According to r²SCAN+SOC, a (110) slab of AgInIrMg (F-43m, No. 216) (6.8 Å thick layer) (remark: doubtful) has a DOS near EF (about ±0.2 eV) of 0.454 states/eV per atom. At the r²SCAN level, Hf4ZnN2S (P-6m2) shows a length of lattice vector a of 3.270 angstrom and a cell length c of 12.85 angstrom. At the MS-PBEl level, a neutral Se vacancy (site 4 of 4) in Se8TaTiZr2 (C2/m, No. 12) (24-atom host supercell) shows a DOS near EF (about ±0.4 eV) of 0.514 states/eV per atom. According to r²SCAN, HfIrSb (P-42m, No. 111) has a second-order elastic constant C33 of 245.8 GPa, a second-order elastic constant C44 of 66.56 GPa, a VRH Poisson's ratio of 0.306, a longitudinal sound speed in the polycrystalline material of 4.407 km s⁻¹, an isotropic aggregate VS of 2.331 km s⁻¹ and a Debye temperature ΘD from the average sound velocity of 279.6 K. At the r²SCAN level, Li3NaO4 (Cm, No. 8) (remark: doubtful: the cell and its end members may not have kept one structure) shows an E_mix (ref. LiO and NaO, both C2/m) of 62.87 meV/atom. At the GGA-PBEsol level, a (100) slab of AuLaSiZn2 (Imm2, No. 44) (12.7 Å thick layer) shows an electron work function of 3.88 eV. According to r²SCAN, Cu4Ni (I4/mmm, No. 139) has a volume per atom of 11.2 Å^3/atom. At the r²SCAN level, a neutral Y interstitial in BaO4Y2 (Fd-3m, No. 227) (28-atom supercell, elemental reference states) (remark: doubtful: the cell, or its vacuum, may be too small for this result) shows a defect formation energy of 3.20 eV. At the GGA-PBEsol level, AlGa4La (Cmcm, No. 63) shows a lowest optical phonon frequency at Γ (imaginary shown as negative) of 33.94 cm⁻¹. According to MACE-MPA-0 (machine-learned potential), Mo2Sb3 (C2/m, No. 12) (remark: without LO-TO splitting) has a maximum zone-center phonon frequency (no LO-TO splitting) of 233 cm⁻¹. According to MACE-MPA-0 (machine-learned potential), Ca3Y3P3Te2S (Cm) has an isotropic aggregate VS of 3.063 km s⁻¹ and a Debye temperature ΘD from the average sound velocity of 340.1 K. According to GAM, neutral H in an interstitial position in BaLa2O6Ru (R-3, No. 148) (40-atom host supercell) has a net magnetic moment of the simulation cell (spin only) of 7 μ_B and a maximum local spin moment of 1.561 μ_B.